DFT results

Calculations on Li2 Nb1 O6 Ta1 (space group C2/m, No. 12) (-1.2% [100] uniaxial strain) with PET-OMat-S (machine-learned potential) yield an energy relative to the unstrained cell of 0.897 meV/atom and a uniaxial stress, positive in tension of -1.849 GPa.
Calculations on BaSrBi (space group Imm2) (-3.6% biaxial strain in the (100) plane) with GGA-PBE yield an energy relative to the unstrained cell of 23.89 meV/atom and a mean in-plane stress, positive in tension of -2.505 GPa.
With SevenNet-l3i5 (machine-learned potential), we obtain for K2 Nb1 O6 Ta1 (space group R3m, No. 160) (-1.5% isotropic strain within the (11-20) plane) an energy relative to the unstrained cell of 4.469 meV/atom and a mean in-plane stress, positive in tension of -3.870 GPa.
With WC, we obtain for PbSrTi2O6 (space group P4mm) (-3% uniaxial strain along [110]) an energy relative to the unstrained cell of 9.368 meV/atom and a uniaxial stress, positive in tension of -8.231 GPa.
With SevenNet-0 (machine-learned potential), we obtain for Ge2 N4 Si1 (space group Cc, No. 9) (-3% isotropic strain within the (010) plane) an energy relative to the unstrained cell of 25.95 meV/atom and a mean in-plane stress, positive in tension of -13.16 GPa.
With WC, we obtain for Al1 B1 N2 (space group P3m1, No. 156) (biaxially strained by -3% in the (0001) plane, cell otherwise fixed) an energy relative to the unstrained cell of 30.51 meV/atom and a mean in-plane stress, positive in tension of -21.23 GPa.
With GGA-PBE, we obtain for wurtzite AlN (space group P63mc) (+1.2% shear strain between [0001] and [1-100]) an energy relative to the unstrained cell of 0.534 meV/atom and a shear stress of 1.345 GPa.
With PET-OMAD-S (machine-learned potential), we obtain for ordered Cd0.2Zn0.8S (space group R3m, No. 160) (+2.4% isotropic strain within the (0001) plane) an energy relative to the unstrained cell of 9.567 meV/atom and a mean in-plane stress, positive in tension of 3.058 GPa.
Calculations on an atomically thin sheet of ordered W0.25Mo0.75S2 (uniaxially strained by +4.5% along a shortest lattice vector, transverse dimensions unchanged) with PET-MAD-S 1.6 (machine-learned potential) yield an energy relative to the unstrained cell of 23.83 meV/atom and a uniaxial stress, positive in tension of 5.465 N/m.
Calculations on Al1 In1 N4 Sc2 (space group P-4m2, No. 115) (biaxially strained by +1.5% in the (001) plane, cell otherwise fixed) with PET-MAD-S 1.6+D3(BJ) (machine-learned potential) yield an energy relative to the unstrained cell of 6.137 meV/atom and a mean in-plane stress, positive in tension of 4.692 GPa.
Calculations on Ga3 N8 V3 (space group P-6, No. 174) (uniaxial [11-20] strain of +1.6%, laterally clamped) with MACE-MPA-0 (machine-learned potential) yield an energy relative to the unstrained cell of 1.358 meV/atom and a uniaxial stress, positive in tension of 2.080 GPa.
Calculations on TaWCo3Cu (space group R3m) (-0.5% biaxial strain in the (0001) plane) with MACE-MPA-0 (machine-learned potential) yield an energy relative to the unstrained cell of 0.738 meV/atom and a mean in-plane stress, positive in tension of -1.946 GPa.